Calculated properties

| Compound | Space group | Case | Method | Result | measured |
|---|---|---|---|---|---|
| GaAlN2 | R3m | -1.5% uniaxial strain along [11-20] | PBE0@PBE | calculated lowest direct bandgap 4.646 eV | - |
| CoPd | P-6m2 | on the lattice of CoAg | PBE | avg. Fermi velocity vF 3.033 10⁵ m/s; spin polarization around the Fermi energy -75.74 %; highest spin magnetic moment among all atomic sites 2.047 Bohr magnetons | unstrained CoPd (phase not stated): ordered moment 2 μB (for Co, neutron diffraction) |